Relaxed structures from a DFT study of a Ge dangling bond (backed by two Si and one Ge) near the interface of SiO2 on relaxed Si0.25Ge0.75(001)

They can include metastable forms and reference structures, such as a clean host or a free molecule. Learned potentials proposed many of the starting structures, and made any amorphous part.

A reaction's end (Ge70H6NO72Si66, net moment 1 μB), relaxed in r2SCAN:
215
Lattice="11.2212 0 0 0 11.2212 0 0.0683 0.5976 30.4881" pbc="T T T"
O 10.563 5.587 0.103
O 11.141 0.338 0.34
O 3.575 11.13 0.432
Ge 6.672 1.186 0.497
Ge 1.669 7.436 0.478
O 5.372 9.306 0.455
Si 4.795 4.824 0.702
Si 6.683 6.385 0.71
Si 0.978 1.502 0.809
Si 10.086 10.391 0.811
Si 9.636 4.504 0.887
Si 5.883 8.374 1.708
Si 2.761 0.381 1.811
Ge 5.664 2.944 1.923
Ge 2.904 5.821 1.856
Ge 0.093 8.657 1.948
Ge 8.342 0.196 2.019
Ge 11.05 3.047 2.102
Ge 8.304 5.755 2.316
Ge 4.167 1.61 3.321
Ge 1.453 4.418 3.322
Ge 4.293 7.269 3.271
Ge 7.043 9.829 3.31
Ge 1.574 10.034 3.304
Ge 9.853 7.282 3.408
Ge 9.703 1.606 3.506
Ge 7.003 4.2 3.582
Ge 0.026 0.143 4.734
Si 2.817 3.012 4.745
Si 2.904 8.626 4.729
Ge 5.578 11.31 4.679
Ge 0.019 5.793 4.764
Ge 5.556 5.752 4.781
Si 8.467 8.619 4.814
Si 8.426 2.945 4.978
Ge 1.42 1.603 6.12
Ge 1.46 7.231 6.11
Ge 7.047 7.176 6.131
Si 4.213 9.976 6.142
Ge 6.983 1.494 6.178
Si 4.161 4.37 6.163
Si 9.846 4.388 6.189
Si 9.843 9.988 6.159
Ge 2.824 0.16 7.529
Ge 5.571 2.964 7.54
Ge 5.61 8.595 7.527
Ge 11.233 8.6 7.545
Ge 11.231 2.988 7.557
Ge 2.801 5.777 7.55
Ge 8.44 5.768 7.564
Ge 8.445 11.349 7.569
Ge 4.181 1.581 8.992
Ge 9.819 1.581 8.982
Ge 7.029 4.339 8.971
Ge 1.416 4.366 8.99
Ge 4.199 7.198 8.967
Ge 9.81 7.202 8.986
Ge 1.429 9.98 8.987
Ge 7.026 9.957 8.98
Si 2.819 2.996 10.379
Si 8.443 2.973 10.371
Ge 5.583 5.749 10.368
Ge 11.189 5.744 10.385
Si 2.831 8.593 10.378
Si 8.401 8.587 10.369
Ge 5.611 11.382 10.385
Ge 11.214 11.375 10.405
Ge 1.419 7.166 11.738
Si 4.216 9.967 11.742
Si 9.755 9.963 11.72
Ge 1.439 1.613 11.778
Ge 7.048 1.604 11.775
Si 9.792 4.336 11.761
Si 4.185 4.356 11.756
Ge 7.001 7.185 11.753
Ge 8.386 5.724 13.128
Ge 11.125 8.542 13.058
Ge 2.886 11.393 13.134
Ge 5.624 3.045 13.165
Ge 11.211 3.008 13.191
Ge 2.801 5.721 13.171
Ge 5.566 8.579 13.177
Ge 8.426 11.36 13.171
Ge 1.34 9.968 14.36
Ge 9.781 7.098 14.54
Ge 4.317 1.589 14.597
Ge 9.792 1.602 14.591
Ge 4.118 7.184 14.606
Ge 7.031 9.929 14.604
Ge 1.419 4.355 14.683
Ge 6.964 4.471 14.679
Si 2.602 8.582 15.832
Si 8.473 8.541 15.945
Ge 0.04 11.361 15.894
Si 2.861 2.914 16.007
Si 8.394 3.011 15.959
Ge 11.197 5.804 16.087
Ge 5.541 5.945 16.149
Ge 5.707 11.344 16.081
Ge 3.608 10.384 17.012
Si 1.953 0.953 17.069
Si 10.315 9.517 17.073
Si 0.804 7.798 17.201
Si 7.224 1.553 17.36
Ge 9.883 4.189 17.445
Si 4.258 4.301 17.375
Si 7.039 7.411 17.471
H 10.912 3.152 17.919
O 8.452 0.924 18.294
O 7.731 6.27 18.392
Si 5.531 2.653 18.542
O 3.302 5.09 18.498
O 6.493 8.55 18.553
O 9.967 9.975 18.62
O 1.77 0.945 18.725
N 3.437 9.91 18.814
O 4.355 1.559 18.893
O 1.016 7.632 18.851
H 2.474 9.607 18.95
H 4.01 9.096 19.005
Si 8.874 5.465 19.2
Si 9.091 11.11 19.368
Si 2.942 1.542 19.684
O 0.906 5.16 19.666
Si 2.423 4.622 19.781
O 9.948 6.554 19.763
O 2.421 3.046 19.932
Si 0.33 6.649 19.949
O 6.129 3.143 19.969
Si 6.764 9.171 20.039
O 7.831 10.371 20.058
H 0.912 9.785 20.197
O 10.058 0.643 20.449
O 8.15 4.751 20.469
O 5.396 9.767 20.674
Si 6.699 4.244 20.988
O 5.621 5.45 21.026
O 3.183 0.926 21.141
O 7.26 8 21.063
O 3.002 5.22 21.154
O 4.071 7.569 21.253
O 0.676 7.144 21.444
Si 4.274 6.025 21.693
Si 4.523 9.018 21.821
Si 10.599 11.474 21.94
O 10.024 9.979 22.148
O 0.979 11.411 22.238
O 3.214 9.822 22.292
O 6.854 3.514 22.406
Si 2.596 11.326 22.385
Si 7.013 7.953 22.668
O 9.954 1.274 23.007
Si 0.548 6.921 23.039
O 5.606 8.714 23.015
O 6.978 6.425 23.174
O 4.286 5.858 23.303
O 11.042 5.523 23.388
O 8.213 8.637 23.46
Si 9.716 9.166 23.499
O 10.845 8.055 23.698
O 3.125 0.689 23.798
O 1.987 6.995 23.753
Si 6.605 3.053 23.927
O 5.215 2.26 24.092
O 7.749 1.987 24.33
Si 9.362 1.978 24.332
O 9.845 3.496 24.328
Si 3.251 6.306 24.469
Si 10.171 5.019 24.654
Si 7.227 5.914 24.696
O 6.644 4.404 24.84
O 9.743 10.127 24.758
Si 4.101 1.397 24.878
O 8.827 5.88 24.901
O 2.824 5.002 25.308
O 3.946 7.384 25.447
O 9.864 1.268 25.701
O 3.195 2.433 25.715
O 6.544 6.986 25.714
O 4.778 11.582 25.942
O 11.028 5.123 26.014
Si 10.277 10.956 25.993
O 0.667 10.824 26.122
Si 3.231 3.886 26.395
Si 5.208 7.596 26.44
O 5.247 9.163 26.864
O 4.672 4.205 27.047
Si 4.537 10.589 27.214
O 9.616 10.332 27.335
O 2.933 10.432 27.392
Si 1.46 11.047 27.521
O 2.202 3.878 27.618
Si 10.757 5.081 27.599
O 1.38 1.397 27.847
O 5.021 6.722 27.792
O 9.249 5.587 27.936
O 10.966 3.565 28.175
Si 5.252 5.167 28.203
O 6.816 4.766 28.318
O 0.595 6.11 28.28
Si 1.212 2.892 28.405
O 5.069 11.18 28.647
Si 10.314 9.775 28.682
O 0.656 10.244 28.677
O 10.346 8.175 28.853
Si 8.085 5.439 29.047
Si 0.178 7.1 29.498
O 4.529 4.957 29.635
H 7.423 2.335 29.74
O 7.544 6.839 29.719
O 9.498 10.411 29.917
O 1.595 2.877 29.968
O 8.676 4.484 30.237
Si 5.105 11.35 30.284
H 2.745 9.055 30.442

A reaction's end (Ge70H6NO72Si66, net moment 1 μB), relaxed in r2SCAN:
215
Lattice="11.2212 0 0 0 11.2212 0 0.0683 0.5976 30.4881" pbc="T T T"
O 10.552 5.583 0.098
O 11.123 0.331 0.333
O 3.564 11.123 0.422
Ge 6.667 1.178 0.499
Ge 1.666 7.43 0.484
O 5.364 9.297 0.453
Si 4.79 4.816 0.701
Si 6.676 6.378 0.708
Si 0.964 1.49 0.805
Si 10.078 10.381 0.818
Si 9.63 4.497 0.887
Si 5.877 8.366 1.707
Si 2.751 0.374 1.803
Ge 5.656 2.936 1.922
Ge 2.899 5.812 1.859
Ge 8.335 0.188 2.024
Ge 0.089 8.651 1.952
Ge 11.044 3.039 2.101
Ge 8.296 5.746 2.313
Ge 4.154 1.602 3.313
Ge 1.445 4.41 3.324
Ge 4.289 7.262 3.273
Ge 7.033 9.82 3.312
Ge 1.571 10.03 3.303
Ge 9.844 7.274 3.405
Ge 9.698 1.599 3.508
Ge 6.996 4.191 3.58
Ge 0.022 0.136 4.734
Si 2.811 3.003 4.743
Si 2.899 8.621 4.729
Ge 5.566 11.306 4.673
Ge 5.552 5.743 4.782
Ge 0.012 5.787 4.763
Si 8.46 8.611 4.813
Si 8.42 2.939 4.979
Ge 1.415 1.597 6.122
Ge 1.452 7.227 6.106
Ge 7.042 7.168 6.132
Si 4.209 9.97 6.141
Ge 6.97 1.488 6.171
Si 4.155 4.36 6.159
Si 9.841 4.383 6.189
Si 9.835 9.982 6.155
Ge 2.821 0.154 7.53
Ge 5.564 2.958 7.542
Ge 2.797 5.772 7.535
Ge 5.607 8.589 7.523
Ge 11.225 8.595 7.545
Ge 11.226 2.985 7.556
Ge 8.437 5.763 7.566
Ge 8.435 11.346 7.551
Ge 4.175 1.576 8.997
Ge 9.802 1.576 8.968
Ge 7.025 4.333 8.974
Ge 1.417 4.366 8.983
Ge 4.193 7.188 8.958
Ge 9.805 7.198 8.991
Ge 1.425 9.974 8.988
Ge 7.024 9.955 8.972
Si 2.813 2.994 10.378
Si 8.44 2.969 10.372
Ge 5.577 5.745 10.366
Ge 11.189 5.741 10.385
Si 2.83 8.581 10.374
Si 8.395 8.587 10.368
Ge 5.611 11.375 10.384
Ge 11.2 11.376 10.388
Ge 1.419 7.161 11.742
Ge 6.998 7.182 11.748
Si 4.208 9.958 11.731
Si 9.76 9.961 11.713
Ge 1.412 1.615 11.759
Ge 7.042 1.602 11.779
Si 4.185 4.346 11.758
Si 9.788 4.341 11.759
Ge 8.384 5.726 13.129
Ge 11.115 8.533 13.057
Ge 2.879 11.407 13.087
Ge 11.206 3.012 13.191
Ge 5.627 3.05 13.178
Ge 2.799 5.71 13.173
Ge 5.559 8.578 13.171
Ge 8.443 11.366 13.164
Ge 1.33 9.988 14.333
Ge 4.288 1.591 14.586
Ge 9.793 1.614 14.606
Ge 9.78 7.096 14.555
Ge 4.124 7.17 14.602
Ge 7.051 9.924 14.58
Ge 1.421 4.35 14.697
Ge 6.971 4.47 14.701
Si 2.568 8.556 15.795
Si 8.475 8.546 15.948
Ge 0.043 11.364 15.904
Si 2.873 2.925 16.038
Si 8.39 3.015 15.978
Ge 5.78 11.402 16.028
Ge 11.199 5.806 16.103
Ge 5.545 5.932 16.151
Ge 3.644 10.421 16.796
Si 1.967 0.951 17.079
Si 10.306 9.522 17.078
Si 0.782 7.815 17.207
Si 7.249 1.549 17.389
Si 4.266 4.307 17.397
Ge 9.887 4.194 17.463
Si 7.031 7.416 17.457
H 10.902 3.161 17.982
O 8.496 0.961 18.335
O 7.727 6.299 18.409
Si 5.549 2.655 18.534
O 3.317 5.135 18.519
O 6.464 8.554 18.552
O 9.976 9.971 18.638
H 3.753 8.7 18.713
N 3.497 9.683 18.696
O 1.859 0.835 18.759
O 4.371 1.558 18.948
O 1.034 7.712 18.874
H 2.529 9.754 19.002
Si 8.883 5.497 19.202
H 4.103 10.154 19.369
Si 9.105 11.113 19.381
Si 2.938 1.608 19.699
O 0.91 5.231 19.678
Si 2.413 4.667 19.777
O 9.95 6.606 19.758
O 2.345 3.077 19.885
O 6.172 3.149 19.955
Si 0.328 6.719 19.957
Si 6.771 9.167 20.027
O 7.824 10.375 20.058
O 10.073 0.63 20.472
O 8.169 4.789 20.486
O 5.364 9.756 20.646
Si 6.725 4.247 20.983
O 5.625 5.436 21.033
O 3.187 0.937 21.136
O 7.244 8.008 21.067
O 3.008 5.197 21.174
O 4.085 7.552 21.282
O 0.666 7.208 21.459
Si 4.284 5.997 21.714
Si 4.538 8.999 21.846
Si 10.61 11.464 21.957
O 10.035 9.971 22.169
O 0.997 11.379 22.213
O 3.225 9.828 22.255
O 6.875 3.51 22.401
Si 2.605 11.333 22.389
Si 7.028 7.948 22.675
O 9.998 1.272 23.031
O 5.635 8.745 23.022
Si 0.557 6.949 23.052
O 6.958 6.423 23.176
O 4.294 5.836 23.322
O 11.042 5.552 23.383
O 8.242 8.601 23.462
Si 9.729 9.169 23.526
O 2.008 7.002 23.739
O 3.142 0.68 23.797
O 10.88 8.085 23.751
Si 6.624 3.046 23.921
O 5.239 2.24 24.078
O 7.775 1.99 24.326
Si 9.388 1.986 24.345
O 9.872 3.504 24.322
Si 3.253 6.303 24.479
Si 10.179 5.032 24.65
Si 7.224 5.907 24.698
O 6.646 4.396 24.836
O 9.704 10.15 24.769
Si 4.119 1.398 24.879
O 8.824 5.879 24.885
O 2.807 5.01 25.32
O 3.955 7.386 25.444
O 9.879 1.281 25.719
O 3.207 2.445 25.691
O 6.545 6.981 25.716
O 4.783 11.583 25.945
O 11.03 5.146 26.009
Si 10.27 10.96 26.007
O 0.659 10.803 26.115
Si 3.231 3.888 26.396
Si 5.212 7.595 26.446
O 5.252 9.164 26.859
O 4.674 4.213 27.037
Si 4.537 10.585 27.217
O 9.61 10.335 27.345
O 2.931 10.424 27.374
Si 1.458 11.036 27.513
O 2.207 3.862 27.619
Si 10.756 5.08 27.596
O 1.378 1.389 27.821
O 5.02 6.721 27.794
O 9.246 5.582 27.928
O 10.963 3.555 28.147
Si 5.253 5.165 28.204
O 6.816 4.763 28.309
O 0.597 6.096 28.286
Si 1.204 2.879 28.395
O 5.063 11.174 28.647
Si 10.314 9.767 28.689
O 0.655 10.241 28.674
O 10.353 8.166 28.838
Si 8.084 5.435 29.045
Si 0.179 7.093 29.501
O 4.526 4.948 29.63
H 7.416 2.322 29.738
O 7.54 6.832 29.713
O 9.493 10.392 29.923
O 1.577 2.86 29.957
O 8.676 4.476 30.229
Si 5.099 11.344 30.288
H 2.741 9.046 30.44

A reaction's end (Ge70H6NO72Si66, net moment 1 μB), relaxed in r2SCAN:
215
Lattice="11.2212 0 0 0 11.2212 0 0.0683 0.5976 30.4881" pbc="T T T"
O 10.57 5.58 0.09
O 11.14 0.329 0.34
O 5.377 9.307 0.448
O 3.577 11.132 0.426
Ge 6.677 1.186 0.492
Ge 1.673 7.434 0.473
Si 4.801 4.829 0.703
Si 6.688 6.39 0.711
Si 0.975 1.492 0.811
Si 10.085 10.384 0.814
Si 9.642 4.503 0.883
Si 5.888 8.378 1.705
Si 2.766 0.38 1.809
Ge 5.67 2.946 1.919
Ge 2.909 5.824 1.856
Ge 0.099 8.654 1.947
Ge 8.346 0.197 2.019
Ge 11.055 3.046 2.1
Ge 8.313 5.756 2.312
Ge 4.174 1.611 3.316
Ge 1.46 4.417 3.32
Ge 4.301 7.272 3.27
Ge 7.049 9.829 3.309
Ge 1.582 10.033 3.302
Ge 9.862 7.28 3.407
Ge 9.71 1.605 3.506
Ge 7.012 4.201 3.578
Ge 0.036 0.144 4.733
Ge 5.588 0.093 4.674
Si 2.828 3.014 4.742
Si 2.914 8.629 4.73
Ge 0.03 5.793 4.763
Ge 5.566 5.753 4.779
Si 8.477 8.62 4.811
Si 8.435 2.947 4.977
Ge 1.433 1.605 6.119
Ge 1.471 7.231 6.109
Ge 7.059 7.177 6.129
Si 4.228 9.982 6.139
Ge 6.994 1.494 6.177
Si 4.172 4.371 6.161
Si 9.858 4.389 6.188
Si 9.854 9.988 6.158
Ge 2.843 0.164 7.528
Ge 5.584 2.965 7.539
Ge 2.814 5.779 7.549
Ge 0.026 8.601 7.545
Ge 5.626 8.602 7.521
Ge 0.024 2.991 7.556
Ge 8.455 5.771 7.563
Ge 8.458 11.351 7.567
Ge 4.197 1.585 8.996
Ge 9.836 1.581 8.979
Ge 7.044 4.339 8.968
Ge 1.43 4.368 8.992
Ge 4.215 7.206 8.958
Ge 9.826 7.203 8.988
Ge 1.453 9.979 8.981
Ge 7.043 9.959 8.982
Si 2.835 3.002 10.384
Si 8.46 2.973 10.367
Ge 11.204 5.746 10.391
Ge 5.599 5.757 10.355
Si 2.849 8.592 10.376
Si 8.424 8.592 10.372
Ge 5.627 11.382 10.388
Ge 11.242 11.377 10.393
Si 4.204 4.375 11.749
Ge 1.437 7.166 11.743
Ge 7.017 7.184 11.747
Si 4.23 9.966 11.745
Si 9.797 9.965 11.711
Ge 1.459 1.609 11.778
Ge 7.069 1.606 11.774
Si 9.807 4.332 11.765
Ge 5.637 3.055 13.147
Ge 8.399 5.724 13.127
Ge 11.161 8.553 13.07
Ge 2.903 11.391 13.144
Ge 11.23 3.001 13.193
Ge 2.818 5.727 13.183
Ge 5.583 8.575 13.172
Ge 8.473 11.364 13.152
Ge 1.375 9.971 14.403
Ge 9.806 7.093 14.532
Ge 4.341 1.593 14.589
Ge 9.82 1.597 14.606
Ge 4.125 7.203 14.619
Ge 7.085 9.922 14.558
Ge 1.441 4.337 14.692
Ge 6.974 4.465 14.674
Si 8.488 8.53 15.93
Si 2.63 8.594 15.891
Ge 0.069 11.364 15.936
Si 2.88 2.883 16.02
Si 8.403 3.008 15.96
Ge 5.743 11.329 16
Ge 11.209 5.791 16.086
Ge 5.538 5.935 16.14
Si 2.022 0.898 17.101
Si 10.31 9.51 17.078
Ge 3.708 10.335 17.105
Si 0.795 7.789 17.196
Si 7.212 1.528 17.317
Si 4.251 4.297 17.382
Si 7.033 7.4 17.442
Ge 9.879 4.194 17.453
H 10.9 3.159 17.95
O 8.429 0.896 18.273
O 7.709 6.268 18.39
Si 5.549 2.655 18.523
O 3.27 5.05 18.519
O 6.475 8.543 18.514
O 9.947 9.948 18.637
O 1.801 0.966 18.766
O 0.978 7.62 18.855
O 4.343 1.613 18.953
Si 8.857 5.474 19.2
N 2.845 9.605 19.176
H 3.002 8.62 19.35
H 1.87 9.813 19.35
Si 9.052 11.09 19.357
Si 2.928 1.623 19.729
O 0.864 5.166 19.694
Si 2.385 4.649 19.814
O 9.911 6.577 19.778
H 3.431 10.144 19.796
O 6.213 3.119 19.932
Si 0.288 6.659 19.961
Si 6.708 9.165 19.995
O 7.774 10.368 20.049
O 2.375 3.079 20.068
O 10.02 0.624 20.443
O 8.148 4.784 20.493
O 5.299 9.74 20.605
Si 6.709 4.225 20.978
O 5.58 5.386 21.019
O 7.2 8.006 21.036
O 3.205 0.865 21.118
O 2.957 5.29 21.168
O 0.651 7.184 21.445
O 4.109 7.555 21.354
Si 4.276 5.992 21.733
Si 4.543 9.023 21.867
Si 10.588 11.469 21.924
O 10.041 9.968 22.148
O 0.981 11.393 22.176
O 3.229 9.825 22.336
O 6.856 3.493 22.396
Si 2.588 11.326 22.395
Si 7.027 7.959 22.648
O 9.972 1.27 23.005
Si 0.563 6.938 23.04
O 5.674 8.809 23.023
O 6.918 6.436 23.159
O 4.287 5.776 23.337
O 11.036 5.548 23.378
O 8.277 8.558 23.419
Si 9.747 9.16 23.504
O 2.015 6.979 23.723
O 10.912 8.093 23.739
O 3.095 0.722 23.797
Si 6.607 3.045 23.92
O 5.219 2.247 24.082
O 7.758 1.988 24.326
Si 9.372 1.981 24.326
O 9.858 3.498 24.307
Si 3.251 6.285 24.48
Si 10.164 5.027 24.636
Si 7.208 5.915 24.676
O 6.636 4.402 24.824
O 9.698 10.133 24.755
Si 4.095 1.407 24.878
O 8.81 5.88 24.854
O 2.79 5.016 25.346
O 3.958 7.383 25.427
O 9.87 1.27 25.695
O 3.198 2.448 25.713
O 6.546 6.987 25.707
O 4.764 11.581 25.931
O 11.009 5.136 26.001
Si 10.261 10.952 25.99
O 0.652 10.804 26.107
Si 3.227 3.892 26.413
Si 5.21 7.598 26.433
O 5.241 9.167 26.852
O 4.674 4.215 27.046
Si 4.527 10.589 27.209
O 9.605 10.333 27.334
O 2.922 10.433 27.376
Si 1.447 11.043 27.506
O 2.207 3.869 27.639
Si 10.751 5.086 27.589
O 1.359 1.395 27.818
O 5.02 6.728 27.784
O 9.244 5.592 27.927
O 10.96 3.568 28.156
Si 5.254 5.175 28.204
O 6.816 4.771 28.315
O 0.594 6.112 28.266
Si 1.198 2.883 28.401
O 5.06 11.179 28.64
Si 10.308 9.772 28.681
O 0.649 10.245 28.667
O 10.347 8.172 28.845
Si 8.086 5.444 29.046
Si 0.182 7.099 29.49
O 4.53 4.967 29.634
H 7.428 2.331 29.733
O 7.546 6.843 29.715
O 9.495 10.405 29.918
O 1.581 2.858 29.961
O 8.679 4.486 30.231
Si 5.106 11.351 30.28
H 2.746 9.054 30.431

A reaction's end (Ge70H6NO72Si66, net moment 1 μB), relaxed in r2SCAN:
215
Lattice="11.2212 0 0 0 11.2212 0 0.0683 0.5976 30.4881" pbc="T T T"
O 10.566 5.582 0.09
O 11.137 0.328 0.34
O 5.375 9.306 0.448
O 3.575 11.132 0.427
Ge 6.676 1.186 0.493
Ge 1.671 7.434 0.473
Si 4.799 4.829 0.703
Si 6.687 6.389 0.711
Si 0.973 1.492 0.811
Si 10.083 10.383 0.814
Si 9.64 4.504 0.883
Si 5.886 8.378 1.705
Si 2.764 0.38 1.81
Ge 5.669 2.946 1.919
Ge 2.907 5.824 1.857
Ge 0.097 8.654 1.948
Ge 8.344 0.197 2.019
Ge 11.053 3.046 2.1
Ge 8.31 5.756 2.313
Ge 4.172 1.612 3.316
Ge 1.458 4.417 3.32
Ge 4.299 7.272 3.271
Ge 7.047 9.829 3.309
Ge 1.58 10.033 3.303
Ge 9.86 7.28 3.408
Ge 9.708 1.606 3.506
Ge 7.01 4.201 3.579
Ge 0.034 0.144 4.733
Ge 5.585 0.093 4.674
Si 2.826 3.014 4.743
Si 2.912 8.629 4.731
Ge 0.028 5.793 4.763
Ge 5.564 5.754 4.779
Si 8.475 8.62 4.811
Si 8.434 2.947 4.977
Ge 1.431 1.605 6.119
Ge 1.469 7.231 6.109
Ge 7.057 7.177 6.13
Si 4.226 9.982 6.139
Ge 6.992 1.494 6.177
Si 4.17 4.371 6.162
Si 9.856 4.389 6.188
Si 9.852 9.988 6.158
Ge 2.841 0.165 7.528
Ge 5.582 2.966 7.539
Ge 2.812 5.78 7.55
Ge 0.024 8.601 7.545
Ge 5.623 8.602 7.522
Ge 0.022 2.991 7.556
Ge 8.453 5.771 7.563
Ge 8.456 11.351 7.568
Ge 4.194 1.586 8.997
Ge 9.834 1.582 8.979
Ge 7.042 4.34 8.969
Ge 1.428 4.368 8.992
Ge 4.213 7.206 8.959
Ge 9.824 7.204 8.989
Ge 1.451 9.979 8.981
Ge 7.04 9.959 8.982
Si 2.833 3.002 10.384
Si 8.457 2.974 10.368
Ge 11.202 5.746 10.391
Ge 5.597 5.758 10.356
Si 2.847 8.592 10.377
Si 8.421 8.592 10.373
Ge 5.624 11.382 10.389
Ge 11.24 11.377 10.393
Si 4.202 4.375 11.749
Ge 1.435 7.167 11.743
Ge 7.015 7.185 11.747
Si 4.228 9.967 11.746
Si 9.795 9.965 11.711
Ge 1.457 1.609 11.779
Ge 7.067 1.606 11.774
Si 9.805 4.333 11.765
Ge 5.635 3.056 13.148
Ge 8.397 5.724 13.128
Ge 11.159 8.553 13.07
Ge 2.901 11.392 13.145
Ge 11.228 3.001 13.193
Ge 2.816 5.728 13.184
Ge 5.581 8.575 13.172
Ge 8.471 11.364 13.152
Ge 1.373 9.971 14.403
Ge 9.805 7.093 14.532
Ge 4.34 1.594 14.59
Ge 9.818 1.598 14.607
Ge 4.124 7.203 14.619
Ge 7.083 9.923 14.559
Ge 1.439 4.338 14.692
Ge 6.972 4.465 14.674
Si 8.486 8.531 15.93
Si 2.628 8.594 15.891
Ge 0.067 11.364 15.936
Si 2.878 2.883 16.021
Si 8.401 3.009 15.961
Ge 5.742 11.329 16
Ge 11.207 5.791 16.086
Ge 5.537 5.935 16.141
Si 2.02 0.897 17.101
Si 10.308 9.51 17.078
Ge 3.706 10.335 17.105
Si 0.793 7.789 17.196
Si 7.211 1.528 17.317
Si 4.25 4.298 17.382
Si 7.031 7.4 17.443
Ge 9.877 4.194 17.453
H 10.899 3.16 17.95
O 8.428 0.896 18.273
O 7.707 6.268 18.392
Si 5.547 2.656 18.523
O 3.268 5.051 18.519
O 6.475 8.544 18.515
O 9.944 9.947 18.637
O 1.799 0.965 18.766
O 0.976 7.621 18.856
O 4.341 1.613 18.953
Si 8.856 5.474 19.201
N 2.848 9.606 19.175
H 3.005 8.62 19.347
H 1.872 9.812 19.352
Si 9.051 11.09 19.357
Si 2.925 1.623 19.729
O 0.863 5.168 19.697
Si 2.384 4.649 19.815
O 9.91 6.577 19.779
H 3.434 10.143 19.795
O 6.21 3.119 19.933
Si 0.286 6.66 19.962
Si 6.707 9.165 19.996
O 7.772 10.37 20.05
O 2.371 3.079 20.068
O 10.02 0.624 20.442
O 8.148 4.782 20.493
O 5.298 9.739 20.605
Si 6.709 4.224 20.979
O 5.581 5.386 21.02
O 7.2 8.007 21.037
O 3.202 0.865 21.118
O 2.958 5.289 21.169
O 0.65 7.188 21.446
O 4.109 7.554 21.358
Si 4.276 5.991 21.735
Si 4.543 9.023 21.869
Si 10.587 11.469 21.924
O 10.037 9.969 22.148
O 0.98 11.391 22.177
O 3.229 9.825 22.337
O 6.857 3.492 22.397
Si 2.587 11.326 22.396
Si 7.027 7.959 22.649
O 9.972 1.271 23.004
Si 0.562 6.941 23.041
O 5.675 8.81 23.024
O 6.916 6.436 23.16
O 4.286 5.774 23.338
O 11.035 5.553 23.379
O 8.278 8.554 23.422
Si 9.746 9.162 23.505
O 2.016 6.981 23.722
O 10.915 8.099 23.74
O 3.093 0.724 23.796
Si 6.607 3.045 23.921
O 5.219 2.245 24.082
O 7.759 1.988 24.327
Si 9.372 1.982 24.325
O 9.857 3.5 24.304
Si 3.251 6.287 24.48
Si 10.163 5.028 24.636
Si 7.207 5.915 24.676
O 6.635 4.402 24.825
O 9.695 10.136 24.755
Si 4.093 1.407 24.878
O 8.809 5.881 24.855
O 2.787 5.019 25.348
O 3.958 7.384 25.427
O 9.872 1.273 25.695
O 3.197 2.451 25.711
O 6.545 6.987 25.708
O 4.761 11.582 25.932
O 11.007 5.136 26.001
Si 10.261 10.954 25.99
O 0.651 10.803 26.107
Si 3.225 3.893 26.413
Si 5.21 7.599 26.433
O 5.241 9.168 26.852
O 4.672 4.216 27.046
Si 4.526 10.589 27.209
O 9.603 10.335 27.334
O 2.921 10.431 27.377
Si 1.446 11.042 27.506
O 2.206 3.868 27.64
Si 10.749 5.085 27.589
O 1.359 1.395 27.817
O 5.019 6.729 27.785
O 9.242 5.591 27.928
O 10.959 3.566 28.156
Si 5.252 5.176 28.204
O 6.814 4.771 28.315
O 0.592 6.11 28.267
Si 1.197 2.882 28.401
O 5.058 11.179 28.64
Si 10.307 9.773 28.681
O 0.647 10.245 28.668
O 10.346 8.172 28.843
Si 8.084 5.443 29.047
Si 0.18 7.1 29.49
O 4.528 4.968 29.634
H 7.429 2.33 29.734
O 7.545 6.843 29.716
O 9.493 10.404 29.918
O 1.58 2.856 29.96
O 8.677 4.485 30.232
Si 5.105 11.351 30.28
H 2.744 9.054 30.431
